Computed values

1. Pd2AgZn5 (I4/mmm): DFT (r2SCAN) position of the reflectivity dip 430 nm, reflectivity at the dip wavelength 40 %
2. YbPt₂Si₂ (I4/mmm): DFT (r2SCAN) computed band gap 0.00 eV
3. BiZrTaO₆ (P3̄1c): r2SCAN with spin–orbit coupling spin-orbit-induced spin splitting in the valence band 0.00 meV, linear spin-splitting coefficient for holes 0.00 eV Å, magnitude of the conduction-band spin splitting 0.00 meV, conduction band spin splitting parameter α_c 0.00 eV Å
4. RbSr₂AtO₆ (R3̄): DFT (r2SCAN) size of the O NMR quadrupolar coupling C_Q 8.68 MHz, max. NQR freq. (O) 2.60 MHz
5. BaEuPBr (R3m): r2SCAN+rVV10 net magnetic moment μ 1.75 μ_B/atom
6. Fe₂TcCl₈ (C2/m): r2SCAN+U+rVV10 principal component of the electric field gradient at the iron site 14.5 ×10²¹ V/m², iron electric field gradient (EFG) asymmetry parameter 0.15, principal component of the electric field gradient at the technetium site 2.27 ×10²¹ V/m², technetium electric field gradient (EFG) asymmetry parameter 0.95, size of the Tc NMR quadrupolar coupling C_Q 7.07 MHz, max. NQR freq. (Tc) 1.09 MHz
7. Ni₈B₂As (C2/m): DFT (r2SCAN) n(Ni 3d) per atom summed over filled states 8.8, E_F-referenced center of mass of the occupied Ni 3d partial DOS -2.11 eV, n(B 2p) per atom summed over filled states 2.8, E_F-referenced center of mass of the occupied B 2p partial DOS -4.79 eV, n(As 4s) per atom summed over filled states 1.6, E_F-referenced center of mass of the occupied As 4s partial DOS -12.74 eV
8. CrTiF6 (P-1): r2SCAN+U n(Cr 3d) per atom summed over filled states 3.8, centre of gravity of the occupied Cr 3d states with respect to the top of the valence band -4.17 eV, n(Ti 3d) per atom summed over filled states 1.9, centre of gravity of the occupied Ti 3d states with respect to the top of the valence band -3.68 eV, n(F 2p) per atom summed over filled states 5.6, centre of gravity of the occupied F 2p states with respect to the top of the valence band -5.88 eV
9. Hf2Ni6Ga (P-3m1): DFT (r2SCAN) imaginary part of the interband dielectric function at 3 eV 13, imaginary part of the interband dielectric function at 5 eV 7.8
10. Y2Pt3CuSn4 (P-4m2): DFT (r2SCAN) ΔH_f -0.74 eV/atom
11. Hf₈AgZn₃ (P4/mmm): DFT (r2SCAN) imaginary part of the interband dielectric function at 3 eV 19, imaginary part of the interband dielectric function at 5 eV 7.9
12. CaPdAgZn (R3m): DFT (r2SCAN) reflectance at a wavelength of 450 nm 45 %, reflectance at a wavelength of 550 nm 65 %, reflectance at a wavelength of 633 nm 68 %, reflectance at a wavelength of 650 nm 68 %